Computed values

When the reaction Rh(cyclo[C(CHCH3)CHCHCHCH])(chd)* → Rh(chd)* + cyclo[C(CHCH3)CHCHCHCH]* on Rh(211) (chd: 1,3-cyclohexadiene) is calculated with harmonic transition-state theory on RPBE//rev-vdW-DF2 (remark: an adsorbate's ring lies on the surface, and has nearly left its metal), the lg(k_fwd/s⁻¹) at 200 °C is 8.8, the lg(k_fwd/s⁻¹) at 300 °C is 9.4 and the lg(k_fwd/s⁻¹) at 400 °C is 9.9.